DFT results

## wurtzite AlN with Y on 8.33% of the cation sites, (0001) film at -2% biaxial strain, one quasi-random Al44Y4N48 cell
DFT (PBEsol) results
remark: the same calculation in r2SCAN+rVV10 missed its lab check
square of the thickness-mode electromechanical coupling factor k_t: 5.7 %

## ZnInGaO4 (space group R3m), Sb on Ga's site, ordered model, neutral, averaged over directions
HSE06 (partly with r2SCAN force constants) + T-matrix and Boltzmann transport results
remark: the same calculation in r2SCAN missed its lab check; the real, disordered material conducts heat much less well
κ_lat(300 K) at a defect concentration of 1×10¹⁷ cm⁻³: 25.4 W/(m·K)
lattice thermal conductivity κ_L (300 K, 1e18 defects/cm³): 25.1 W/(m·K)
lattice thermal conductivity (LTC) with 1 × 10^19 defects/cm^3 at T = 300 K: 23.2 W/(m·K)
phonon thermal conductivity at 300 K and a defect density of 1 × 10²⁰ cm⁻³: 16.4 W/(m·K)
300 K lattice thermal conductivity at a defect density of 1E21 cm-3: 8.06 W/(m·K)

## wurtzite AlN (space group P63mc), interstitial H next to interstitial N, charge +1, spin 1/2, about C1 symmetry, nucleus: N with 1 H at 1.03 Å, 1 N at 1.34 Å and 2 Al at 1.90 to 1.93 Å, part of the defect, 1.34 Å from the atom with the most spin
HSE06 hybrid DFT results
spin-up minus spin-down p occupation in the atom's PAW sphere: 0.126 electrons

## clean TiN(100) vs. a-SiO2 with 4.1 OH/nm², initial uptake of (benzene)(1,3-cyclohexadiene)ruthenium after the inhibitor (dimethylamino)trimethylsilane (100 Pa; a layer with a one-molecule gap in each cell wherever it stays), P_prec = 10 Pa
transition-state theory on rev-vdW-DF2//r2SCAN+rVV10 (no better than guessing on published processes) results
remark: this method missed its lab check on sticking probabilities; first steps on ideal surfaces, not a film's selectivity; one patch of a glass that a learned potential made; the limits are for a further step that takes 1 s or no time; the slab has a lower form; this approach missed its lab check on selectivity; uptake on SiO2 is rough; uptake on TiN(100) may be too high
lower-bound log₁₀ uptake-rate ratio, TiN(100)/SiO2, at 150 °C: 16.1
lower-bound log₁₀ uptake-rate ratio, TiN(100)/SiO2, at 250 °C: 14.0
upper limit of the base-10 logarithm of the uptake rate on TiN(100) relative to SiO2 at 150 °C: 22.7
upper limit of the base-10 logarithm of the uptake rate on TiN(100) relative to SiO2 at 250 °C: 22.0

## amorphous mixed oxide of indium, gallium and zinc in the atomic proportions 1:1:4, Zn atom (bonded to 4 O; 2.92 Å from the defect) at an O vacancy (charge +2; the missing O was bonded to 2 In and 2 Zn; nearest metals Zn at 2.4 Å, In at 2.4 Å, In at 2.4 Å, Zn at 2.9 Å and Zn at 3.4 Å)
r2SCAN meta-GGA results
remark: such values missed their lab check; a learned potential made the glass
⁶⁷Zn C_Q: -19.9 MHz
quadrupole asymmetry parameter η: 0.65

## cubic W (space group Im-3m), mixed 1/2⟨111⟩ dislocation (character angle 71°) with an B interstitial, b = 1/2⟨111⟩, ξ ∥ ⟨111⟩, (110) glide plane, defect repeated periodically every 8.2 Å along the line
RPBE on PBEsol geometries results
remark: the same calculation in r2SCAN missed its lab check
dislocation binding energy E_b (E_b > 0 means attraction): 2.67 eV

## gas-phase dissociation SbCl2(NHMe) → SbCl(NHMe) + Cl
ωB97M-V//ωB97X-D3(BJ) results
remark: not checked against measurements
bond dissociation energy D_0: 3.50 eV

## a single Co adatom on graphene
transition-state theory on rev-vdW-DF2 with r2SCAN+rVV10's prefactor results
remark: the same calculation in r2SCAN+rVV10 missed its lab check on barriers; functionals disagree on its spin
per-path rate constant for hopping in the lowest-barrier direction at 25 °C: 660000 s⁻¹
per-path rate constant for hopping in the lowest-barrier direction at 100 °C: 1.5e+07 s⁻¹
per-path rate constant for hopping in the lowest-barrier direction at 250 °C: 5.5e+08 s⁻¹
per-path rate constant for hopping in the lowest-barrier direction at 400 °C: 4e+09 s⁻¹

## tetragonal SrCd2Ge2 (space group I4/mmm), relaxed using the r2SCAN functional
r2SCAN + SOC + Boltzmann transport with a constant mean free path results
remark: the same calculation in r2SCAN missed its lab check; the mean Hall coefficient's sign depends on the scattering that is assumed
ordinary R_H (B ∥ a, B → 0, 295 K): -1.34 ×10⁻¹⁰ m³/C
ordinary Hall coefficient R_0 in the low-field limit (T = 295 K, H ∥ c, negative for electrons): -0.870 ×10⁻¹⁰ m³/C
direction-averaged ordinary low-field Hall coefficient R_H at 295 K (negative for electrons): -1.18 ×10⁻¹⁰ m³/C

## gas-phase EI fragmentation CH2FCHF2 + e⁻ → [CH2FCF2]⁺ + H + 2e⁻, parent molecule: 1,1,2-trifluoroethane
r2SCAN-D4//ωB97X-D3(BJ) results
thermodynamic energy threshold E_thr at 0 K: 12.38 eV

## the gas-phase reaction Al(NMe2)3 + H2S → Al(NMe2)2(SH) + HNMe2
r2SCAN-D4//PBE0-D3(BJ) results
remark: not checked against measurements
reaction enthalpy at 298 K: -28.5 kJ mol⁻¹

## the aqueous cleavage of the Hf-O bond of Hf(OH)3-OSi(OH)3 (a cluster model of a silicate of Hf) by HF2⁻, 3 further explicit waters, etchant at 1 mol/L, a path on which the metal first binds the new group
r2SCAN-D4/SMD//B3LYP-D4 results
remark: this method missed its lab check; the change with temperature is unreliable; rough, as its top isn't a saddle; the metal has fewer neighbors than in many solids, so may react far more easily than its film; the metal may hold too few waters; ωB97M-V's barriers on metals are below measured ones; forms with a further bridge, which can be much lower, were left out
common logarithm of the transition-state theory (TST) rate per bond per second in 1 molar etchant at 80 °C: 4.7

## the gas-phase protolysis Mo(CH2CHCH2)Cp(CO)2 + HCl → MoCpCl(CO)2 + CH3CHCH2
r2SCAN-D4//ωB97X-D3(BJ) results
remark: the same calculation in ωB97M-V missed its lab check on activation energies
enthalpy of the singlet transition state for step 1 of 2 relative to the separated reactants at 298 K: 68.7 kJ mol⁻¹

## (10-14) surface of CoCl2, reaction Co* + Cl* + Hhfac(g) → Co(hfac)* + HCl(g) at a top Co atom (originally bonded to 5 Cl), in-plane supercell area: 1.49 nm2
r2SCAN+rVV10 results
remark: not checked against measurements
reaction energy of the ligand's uptake: 0.37 eV

## clean Ru(0001), inhibitor layer of pivalic acid (bound by tBuCOOH → C5H9O2* + ½ H2), 1.57 nm² periodic slab model
optB88-vdW//r2SCAN+rVV10 results
remark: r2SCAN+rVV10 missed its lab check on layers' densities and losses
stepwise reaction energy per added molecule for a coverage increase from 0 to 0.6 molecules/nm²: -1.61 eV
stepwise reaction energy per added molecule for a coverage increase from 0.6 to 1.3 molecules/nm²: -1.67 eV
stepwise reaction energy per added molecule for a coverage increase from 1.3 to 1.9 molecules/nm²: -1.68 eV
stepwise reaction energy per added molecule for a coverage increase from 1.9 to 2.5 molecules/nm²: -1.70 eV
stepwise reaction energy per added molecule for a coverage increase from 2.5 to 3.2 molecules/nm²: -1.57 eV
stepwise reaction energy per added molecule for a coverage increase from 3.2 to 3.8 molecules/nm²: -0.77 eV

## gas-phase dissociation SnHEt2 → SnEt2 + H
PBE0-D3(BJ)//ωB97X-D3(BJ) results
remark: not checked against measurements
bond dissociation energy D_0: 1.98 eV